Computed values

La2CCl [R-3m] / r2SCAN / formation energy: -1.30 eV per atom
BaCa2S3 [Immm] / HSE06 / volume: 26.5 Å³ per atom
trigonal ordered Hf0.5Ti0.5SnC2 [P3m1, No. 156], -2% (11-20) biaxial strain / GW (G₀W₀@r²SCAN) / theoretical smallest direct gap: 1.797 eV
tetragonal ordered Hf0.5Zr0.5N [I41/amd, No. 141] / HSE06 / density of states within about 0.2 eV of the Fermi level: 0.262 states/eV per atom